Simulation summary

Compound & Space group & Case & Method & Result & expt. \\
\hline
FeO & Ama2 & - & r2SCAN+U & density ρ 5.04 g/cc; energy above the lowest-energy combination of other phases 45 meV/atom & FeO (wüstite, NaCl type, Fm-3m): density = 5.7 g/cm³ (iron-deficient Fe1-xO) \\
KPdCrF$_{6}$ & R$\bar{3}$m & - & r2SCAN+U & density ρ 3.86 g/cc; energy above the lowest-energy combination of other phases 35 meV/atom & - \\
CdGeN$_{2}$ & I$\bar{4}$2d & start: r²SCAN & G₀W₀@r2SCAN & smallest direct energy gap from single-shot GW with r²SCAN orbitals and eigenvalues 2.09 eV; offset of the smallest direct gap above the band gap in G0W0 starting from r2SCAN 0.00 eV & - \\
Ti$_{5}$Ga & P$\bar{6}$m2 & - & PBE & volume per atom 17 Å3/atom & - \\
RbAs & P212121 & - & PBE & net magnetic moment μ 0.0 Bohr magnetons per atom & - \\
Cr$_{4}$SiS$_{8}$ & F$\bar{4}$3m & - & r2SCAN & enthalpy of formation -0.9 eV per atom & - \\
Cr$_{2}$O$_{5}$ & Pmmn & - & r2SCAN+U & net magnetic moment μ 0.0 Bohr magnetons per atom & - \\
NaNbO$_{3}$ & I4/mcm & - & r2SCAN & net magnetic moment μ 0.0 Bohr magnetons per atom & - \\